With harmonic transition-state theory on rev-vdW-DF2, we obtain for Ir(100): cyclo[C(CH3)CH2CH2CH2CH]* → cyclo[C(CH3)CH2CH2CHCH]* + H* (remark: this method missed its lab check on barriers) a log10(k1/s⁻¹), forward step, T = 200 °C of 9.9, a log10(k1/s⁻¹), forward step, T = 300 °C of 10.4, a log10(k1/s⁻¹), forward step, T = 400 °C of 10.8, a log10 of the reverse rate constant in s⁻¹ at 300 °C, per site at unit coverages of 5.4 and a reactive sticking coefficient at 300 °C (log10) of 0.0.
With harmonic transition-state theory on optB88-vdW//rev-vdW-DF2, we obtain for the reaction Cu(CH3CH(CH2)CH3)* → Cu(CH3C(CH2)CH3)* + H* on Al/Cu-terminated η2-CuAl(001) (axes b < c < a) (remark: the same calculation in rev-vdW-DF2 missed its lab check on barriers; the barrier may be too low, as DFT didn't follow the whole path) a log10(k1/s⁻¹), forward step, T = 200 °C of 5.1, a log10(k1/s⁻¹), forward step, T = 300 °C of 6.5, a log10(k1/s⁻¹), forward step, T = 400 °C of 7.5 and a log10 of the reverse rate constant in s⁻¹ at 300 °C, per site at unit coverages of 7.8.
With harmonic transition-state theory on r²SCAN+rVV10//rev-vdW-DF2, we obtain for the reaction Ti(CH3)2(NH3)Cp2* → Ti(CH3)(NH3)Cp2* + CH3* on N/Ti-terminated TiN(100) (remark: the same calculation in rev-vdW-DF2 missed its lab check on barriers) a log10(k1/s⁻¹), forward step, T = 200 °C of 8.9, a log10(k1/s⁻¹), forward step, T = 300 °C of 9.7, a log10(k1/s⁻¹), forward step, T = 400 °C of 10.3 and a log10 of the reverse rate constant in s⁻¹ at 300 °C, per site at unit coverages of 6.1.
With harmonic transition-state theory on rev-vdW-DF2, we obtain for the reaction Al(dmap)Cl* → Al(dmap)* + Cl* on Al-terminated NiAl(100) (dmap: 1-dimethylamino-2-propoxide) (remark: this method missed its lab check on barriers) a log10(k1/s⁻¹), forward step, T = 200 °C of 11.6, a log10(k1/s⁻¹), forward step, T = 300 °C of 11.8, a log10(k1/s⁻¹), forward step, T = 400 °C of 11.9 and a log10 of the reverse rate constant in s⁻¹ at 300 °C, per site at unit coverages of 10.0.
With harmonic transition-state theory on rev-vdW-DF2, we obtain for the reaction CoCp(CO)2* → Co(cyclo[CCHCHCHCH])(CO)2* + H* on Co/Si-terminated CoSi(100) precovered with 6.4 Cl per nm² (1.56 nm² cell) (remark: this method missed its lab check on clean surfaces' barriers; the surface itself rearranges; the layer rearranges into a higher form than its reference, and a lower one may exist; may be too fast, as any rise to the separated fragments isn't counted) a log10(k1/s⁻¹), forward step, T = 200 °C of 5.9, a log10(k1/s⁻¹), forward step, T = 300 °C of 7.1 and a log10(k1/s⁻¹), forward step, T = 400 °C of 8.0.
With harmonic transition-state theory on RPBE//rev-vdW-DF2, we obtain for the reaction CH3CH2I* → CH2CH2I* + H* on Mo(110) precovered with 10.7 F per nm² (1.12 nm² cell) (remark: the layer has a lower arrangement that the search missed; the barrier may be too high, as the path starts above the reactants' lowest state; the layer rearranges into a higher form than its reference, and a lower one may exist) a log10(k1/s⁻¹), forward step, T = 200 °C of -0.8, a log10(k1/s⁻¹), forward step, T = 300 °C of 1.4 and a log10(k1/s⁻¹), forward step, T = 400 °C of 3.0.
Calculations on the surface reaction Ta(CH3O)(NH2)* → Ta(NH2)* + CH3O* on the N termination of ε-phase TaN(10-11) with harmonic transition-state theory on RPBE//rev-vdW-DF2 yield a log10(k1/s⁻¹), forward step, T = 200 °C of 0.6, a log10(k1/s⁻¹), forward step, T = 300 °C of 2.6, a log10(k1/s⁻¹), forward step, T = 400 °C of 4.0 and a log10 of the reverse rate constant in s⁻¹ at 300 °C, per site at unit coverages of 9.1.
Calculations on the dissociation of adsorbed SiF3CH3 to adsorbed CH3 and SiF3 on Si-terminated HfSi(210) (lattice constants b < c < a) with harmonic transition-state theory on rev-vdW-DF2 (remark: this method missed its lab check on barriers) yield a log10(k1/s⁻¹), forward step, T = 200 °C of 2.0, a log10(k1/s⁻¹), forward step, T = 300 °C of 3.6, a log10(k1/s⁻¹), forward step, T = 400 °C of 4.8, a log10 of the reverse rate constant in s⁻¹ at 300 °C, per site at unit coverages of 5.6 and a reactive sticking coefficient at 300 °C (log10) of -7.8.
With harmonic transition-state theory on RPBE//rev-vdW-DF2, we obtain for the reaction ScCp3* → ScCp2* + (Cp)* on Al/Sc-terminated Al3Sc(111) precovered with 2.5 CH3CH(CH2)CH3 per nm² (2.03 nm² cell) (remark: the barrier may be too high, as the path starts above the reactants' lowest state; only an estimate, as no saddle converged; may be too fast, as any rise to the separated fragments isn't counted; the reactant is unbound in this method, so this means little) a log10(k1/s⁻¹), forward step, T = 200 °C of -1.4, a log10(k1/s⁻¹), forward step, T = 300 °C of 1.0 and a log10(k1/s⁻¹), forward step, T = 400 °C of 2.7.
With harmonic transition-state theory on r²SCAN+rVV10//rev-vdW-DF2, we obtain for the reaction Si(CH3)3(N(C(CH3)(NCH3))(CH3))* → Si(CH3)2(N(C(CH3)(NCH3))(CH3))* + CH3* on Co(0001) (remark: the same calculation in rev-vdW-DF2 missed its lab check on barriers) a log10(k1/s⁻¹), forward step, T = 200 °C of 3.8, a log10(k1/s⁻¹), forward step, T = 300 °C of 5.2, a log10(k1/s⁻¹), forward step, T = 400 °C of 6.2, a log10 of the reverse rate constant in s⁻¹ at 300 °C, per site at unit coverages of -2.3 and a reactive sticking coefficient at 300 °C (log10) of -1.6.
With harmonic transition-state theory on optB88-vdW//rev-vdW-DF2, we obtain for the reaction AlH(Me-amd)* → Al(Me-amd)* + H* on Al-terminated Ni2Al3(10-11) (Me-amd: N,N'-dimethylacetamidinate) (remark: the same calculation in rev-vdW-DF2 missed its lab check on barriers) a log10(k1/s⁻¹), forward step, T = 200 °C of 1.7, a log10(k1/s⁻¹), forward step, T = 300 °C of 3.7, a log10(k1/s⁻¹), forward step, T = 400 °C of 5.1 and a log10 of the reverse rate constant in s⁻¹ at 300 °C, per site at unit coverages of 5.3.
Calculations on the reaction HCN* → CN* + H* on Al/Cu-terminated θ-CuAl2(101) with harmonic transition-state theory on optB88-vdW//rev-vdW-DF2 (remark: the same calculation in rev-vdW-DF2 missed its lab check on barriers; a much lower path may exist) yield a log10(k1/s⁻¹), forward step, T = 200 °C of 0.2, a log10(k1/s⁻¹), forward step, T = 300 °C of 2.8, a log10(k1/s⁻¹), forward step, T = 400 °C of 4.5, a log10 of the reverse rate constant in s⁻¹ at 300 °C, per site at unit coverages of 4.8 and a reactive sticking coefficient at 300 °C (log10) of -1.4.